First-principles data

- GaAs (F-43m) with Sn on 3.12% of the Ga sites (6.9×10²⁰ cm⁻³), periodic array of neutral dopants, at the undoped r2SCAN lattice, no spin-orbit coupling: TASK on r2SCAN geometries (remark: the same calculation in HSE06 missed its lab check; the sampled k-points may miss some valleys) absorption-edge blueshift for the pristine host with as many added electrons and a uniform compensating background 0.710 eV, optical effective mass m*$_{opt}$ of the dopant-free host with as many extra electrons and a uniform neutralizing background 0.208 m_0, intraband plasma frequency of the pure host at equal electron doping with a homogeneous neutralizing background 2.13 eV
- gas-phase reaction Co(MeCp)(C2H4)2 → Co(MeCp)(C2H4) + C2H4: ωB97M-V//PBE0-D3(BJ) (remark: this method missed its lab check; unsure, as CCSD(T) disagrees) BDE_298 48.4 kJ/mol, reaction Gibbs energy, Δ$_{r}$G, at T = 298 K and p = 1 bar -12 kJ/mol, reaction Gibbs energy, Δ$_{r}$G, at T = 500 K and p = 1 bar -52 kJ/mol, reaction Gibbs energy, Δ$_{r}$G, at T = 700 K and p = 1 bar -91 kJ/mol
- gas-phase reaction MoOF4 + Si(OOH)(OSiH3)3 → Mo(OOSi(OSiH3)3)(OH)F4, second reactant: a molecular model of a hydroperoxide; surface modeled: silica: transition-state theory with Eckart tunneling on ωB97M-V//ωB97X-D3(BJ) (remark: not checked against measurements; another of the model's groups binds in the highest saddle, which may lie too low) log10 of the ratio of reaction rate to collision rate at 100 °C in the high-pressure limit -19.2, log10 of the ratio of reaction rate to collision rate at 200 °C in the high-pressure limit -16.8, log10 of the ratio of reaction rate to collision rate at 300 °C in the high-pressure limit -15.2, log10 of the ratio of reaction rate to collision rate at 400 °C in the high-pressure limit -14.0
- β-Si$_{3}$N$_{4}$(0001) slab terminated by 6.0 NH$_{2}$ and 6.0 NH per square nanometer of surface, C atom (in C2H6ClSi; bonded to 3 H and Si; one of 2 alike) of the adsorbed product of the step N-H* + SiMe3Cl → N-SiMe2Cl* + CH4, coverage 0.67 per nm²: PBEsol ΔSCF on r2SCAN+rVV10 geometries (remark: not checked against measurements; the product may have lower forms) core-level shift (CLS) of C 1s relative to the C atom with 3 H and one Si as nearest neighbors in the free Me3SiCl molecule -1.67 eV
- gas-phase reaction Zr(NH2)(NMe2)3 → Zr(NMe2)3 + NH2: CCSD(T)//PBE0-D3(BJ) (remark: not checked against measurements) BDE_298 413.8 kJ/mol
- an extra La atom in fluorosilicate glass (SiOF) with 7% F, charge +1, Fermi level at mid-gap, mean over cells' lowest sites: r2SCAN meta-GGA (remark: not checked against measurements; the glass is a bond-switching model) solution energy referenced to bulk La -1.52 eV, incorporation energy relative to an isolated La atom -5.45 eV
- ZnEt2 adsorbed on hydroxylated wurtzite ZnO(0001), with 5.6 bridging OH per nm², coverage 0.92 per nm², reacted: split into ZnC2H5 (on O) and C2H5 (on Zn), 1 Zn-C bond opened: r2SCAN+rVV10 (remark: not checked against measurements; the slab has an unscreened polarization field; other products may be lower) reactive adsorption energy relative to the gas-phase molecule (negative = exothermic) -1.90 eV
- interstitial O$_{2}$ molecule in amorphous In-Ga-Zn oxide (In:Ga:Zn = 1:1:2), at a site beside a void where it rests at charge 0 as a triplet O2 molecule, with O bonded to no metal, and O bonded to no metal: r2SCAN meta-GGA (remark: a learned potential made the glass; not checked against measurements, and a related check on crystals missed; one site in one model) U_eff 0.35 eV